Calculated properties

Ba(NH3)2Br2 in No. 166 was studied in r²SCAN+rVV10, where its energy spacing of the two uppermost valence bands equals 0.51 eV.